According to r²SCAN, Au on the In site in φ-AgIn2 (1 in every 16 substituted) has an average bond length at the dopant site (15 nearest neighbors) of 3.359 Å and a relative change in volume per atom of -0.904 %.